AgCd3Hf3F20 in P63/m by r2SCAN → net magnetization 0.00 μ_B/atom
potassium thallium platinum oxide (K3Tl3PtO8) in R-3m by r²SCAN shifted to the HSE06 gap → theoretical blueshift of the absorption onset from the bandgap 0.59 eV, direct absorption edge (α = 10 μm⁻¹) 3.29 eV, direct-transition absorption coefficient α(589 nm) 0.00 per μm, ideal solar cell efficiency η (thickness L = 0.5 μm, direct absorption) 7.0 %
HfTe4Cl6 in P-1 by r2SCAN → r2SCAN Eg w/o SOC 1.09 eV
Ca2Au12Zn5 intermetallic in R-3m by r2SCAN → ε″ (interband, 3 eV) 5.2, ε″ (interband, 5 eV) 5.3
Mg4Rh2Ag3 in P-3m1 by r2SCAN → ε″ (interband, 0.5 eV) 91, ε″ (interband, 0.75 eV) 49, ε″ (interband, 1 eV) 34, ε″ (interband, 1.25 eV) 28, ε″ (interband, 1.5 eV) 19, ε″ (interband, 2 eV) 10
MgWIr2 intermetallic in P4/mmm by r2SCAN → elastic stiffness constant C11 454 GPa, elastic stiffness constant C12 98.5 GPa, elastic stiffness constant C13 142 GPa, elastic stiffness constant C33 259 GPa, elastic stiffness constant C44 157 GPa, elastic stiffness constant C66 110 GPa
cesium copper fluoride (Cs3CuF7) in P4/mbm by r2SCAN → spontaneous magnetization 0.007 T, degree of spin polarisation at the Fermi energy -36 %
CaGaTeO5 in C2/c by r2SCAN → Ga quadrupolar coupling magnitude 14.4 MHz, highest Ga NQR frequency 7.33 MHz, Te-site Vzz -4.67 ×10²¹ V/m², ηQ(Te) 0.37